compound	case	theory	remark	mean ICOHP in the starting surface of the aluminum–ruthenium back bonds that remain intact, surface Al subsequently bonded to 1 added O [eV]	avg. ICOHP (Al–Ru back bonds, intact), after modification, surface Al bound to 1 added O [eV]
RuAl(110) slab, initially bare, with O surface coverage of 4.0 atoms per square nanometre	A = 1.00 nm² per surface cell	r2SCAN+rVV10	a rebuilt layer, which a real surface needn't reach; from a provisional projection; r2SCAN+rVV10's magnetism here may be an artefact	-1.80	-1.95